Computed values

| crystal | symmetry | system | theory | result |
|---|---|---|---|---|
| rhombohedral AuSn2 | R-3m | - | PBEsol | electronic DOS in a window of about ±0.2 eV centered on the Fermi energy 0.441 states/eV per atom; average Fermi velocity 9.621 10⁵ m/s; direction-averaged Drude plasma frequency 7.371 eV; in-plane Drude plasma frequency 7.681 eV; intraband plasma frequency ωp (E ∥ c) 6.707 eV; directionally averaged resistivity–mean free path product 10.21 10⁻¹⁶ Ω m² |
| trigonal V2TiSiC4 | P3m1 | +2.25% uniaxial strain along [0001], other dimensions held | LDA | electronic DOS in a window of about ±0.2 eV centered on the Fermi energy 0.547 states/eV per atom; elastic strain energy 5.938 meV per atom; σ (uniaxial, tension positive) 7.477 GPa |